Within HSE06, on r2SCAN's cells, TmAl3C3 [P63/mmc] (remark: 4f levels left out) is found to have a HSE06 gap's slope with pressure of -9.5 meV per GPa and a HSE06 gap's slope with the logarithm of the volume of 1.65 eV.